r²SCAN+rVV10 gives one Sb atom on defect-free freestanding single-layer 1H-WSe2 (where the adatom comes to rest) a QTAIM charge of Sb of 0.05 e, a μ_Sb (Hirshfeld) of 2.69 Bohr magnetons, a spin moment of the whole cell (N↑ − N↓) of 3 Bohr magnetons and a closest Sb–Se distance of 3.67 angstrom.

r²SCAN+rVV10 gives one Sb atom on free-standing monolayer 1H-MoSe2 with a vacancy of one Mo and all its six Se neighbours (where it lands) a QTAIM charge of Sb of -0.44 e, a μ_Sb (Hirshfeld) of 0.02 Bohr magnetons, a spin moment of the whole cell (N↑ − N↓) of 1 Bohr magnetons and a closest Sb–Mo distance of 2.96 angstrom.

r²SCAN gives Sb on Ru's site at the coherent twin boundary on (111) in Ru [Fm-3m] a Q_Bader(Sb), site nearest the fault plane of 0.40 e, a shortest interatomic distance from Sb at the site adjacent to the fault plane (closest site) of 2.719 angstrom, a QTAIM charge of Sb at a site remote from the fault of 0.34 e, a nearest-neighbor distance of Sb far from the fault of 2.761 angstrom and a V_rel (far from the fault) of 6.5 Å3.